DFT results

| Formula | Space group | Case | Functional | Result |
|---|---|---|---|---|
| PtCu3Al3 | R3m | neutral Al vacancy (next to 6 Al and 6 Cu), 28-atom cell | DFT-PBEsol | N(E) within ~0.4 eV of E$_F$ 0.378 states/eV per atom |
| La8AsP3Se4 | C2 | - | optPBE-vdW | N(E) within ~0.4 eV of E$_F$ 0.448 states/eV per atom |
| Al1 Au3 Pd4 | I4/mmm | - | rev-vdW-DF2 | N(E) within ~0.4 eV of E$_F$ 0.370 states/eV per atom |
| Nb10 Si7 | P$\bar{3}$1m | - | hybrid DFT (HSE06) | N(E) within ~0.4 eV of E$_F$ 0.389 states/eV per atom |
| Ca1 In2 Pd4 Sn1 | R$\bar{3}$m | neutral Ca on the In site (Ca$_{In}$), 32 atoms per supercell | r2SCAN-L | N(E) within ~0.4 eV of E$_F$ 0.342 states/eV per atom |
| Ba1 Ni4 O8 | R$\bar{3}$m | - | PBEsol+SOC | N(E) within ~0.4 eV of E$_F$ 0.609 states/eV per atom; maximum atom-resolved spin moment 1.069 μ_B; maximum absolute local orbital moment 0.081 μ_B |
| Cu2 Si2 Sr1 | I4/mmm | substitutional Ag impurity at the Cu site (Ag$_{Cu}$), 1/10 substitution | r2SCAN+D3(BJ)-ATM+SOC | N(E) within ~0.4 eV of E$_F$ 0.313 states/eV per atom |
| Ba2 La1 O7 Ti2 | I4/mmm | neutral C in an interstitial position (C$_{i}$), 24 atoms per supercell | MVS | N(E) within ~0.4 eV of E$_F$ 0.141 states/eV per atom |